Compound	Symmetry	Case	Functional	Remark	Result
NbSi4GeC4	Cm	-	r²SCAN	-	density of states within about 0.2 eV of the Fermi level 0.257 states/eV per atom
Ga4AlNSb4	R3m	-	HSE06	-	calculated band gap 0.00 eV
CsKCdO2	C2/m	-	vdW-DF3-opt1	-	calculated band gap 1.17 eV
SrPd2Ga	R-3m	-	LDA	-	energy of formation -0.70 eV/atom
PdNiO2	R-3m	-	r²SCAN	-	density 7.746 g/cm³; mean distance to the nearest neighbour 1.942 Å; lattice constant a 2.857 Å; lattice constant c 17.93 Å; mean distance from the Ni site to its 6 nearest neighbours 1.921 Å
Rb2PdSeS	C2/m	-	MACE-MPA-0 (machine-learned potential)	-	volume 29.0 Å³/atom
Nb4V2CN	P-3m1	-	PBEsol	-	density of states within about 0.2 eV of the Fermi level 1.124 states/eV per atom; spin polarisation near the Fermi level -0.92 %; largest spin moment on one atom 0.543 μB
Cs2LiTlCl6	Fm-3m	+1.5% biaxial strain parallel to (001)	r²SCAN	-	static permittivity 26.1
CsRbLi4BiSb	Pmm2	P = 4 GPa	HSE06	-	lattice constant a 4.635 Å; lattice constant b 7.105 Å; lattice constant c 6.434 Å; density 4.521 g/cm³; mean distance to the nearest neighbour 2.879 Å; shortest distance from Rb to its first shell of neighbours 3.376 Å
HfPd2Cu	I4/mmm	-	r2SCAN+SOC	-	density of states within about 0.2 eV of the Fermi level 0.361 states/eV per atom; mean Fermi velocity 5.572 10⁵ m/s
full-Heusler TiCo2Si	-	-	r²SCAN	without LO-TO splitting	top optical phonon 328 cm-1
TiAl3-type TaPd3	-	+1.2% [100] uniaxial strain	PBEsol	-	density of states within about 0.2 eV of the Fermi level 0.357 states/eV per atom; mean Fermi velocity 5.302 10⁵ m/s; energy relative to the unstrained cell 1.193 meV/atom; uniaxial stress, positive in tension 2.088 GPa